Computed values

r2SCAN shifted to the HSE06 gap+SOC gives FrAuPo2 in P4/mbm a refractive index at long wavelengths of 3.43, an electronic permittivity of 11.8, a refractive index at 589 nm of 2.78, a birefringence at long wavelengths of 1.491, a birefringence at 589 nm of 0.013 and an onset of direct absorption at 1 per μm of 1.02 eV.
r2SCAN meta-GGA predicts that Ti4Fe3Ir in P4/mmm has a nearest neighbours (Ti–Fe) of 2.54 Å and a nearest neighbours (Ti–Ir) of 2.69 Å.
r2SCAN+U+rVV10 gives KVBr3 in P63/mmc a magnetic moment of 0.00 μB per atom.
r2SCAN shifted to the HSE06 gap predicts that NASICON-type Ti4Sn(PO4)6 has a refractive index at long wavelengths of 1.89, an electronic permittivity of 3.57, a refractive index at 589 nm of 1.95, a birefringence at long wavelengths of 0.046, a birefringence at 589 nm of 0.056 and a Abbe number of 19.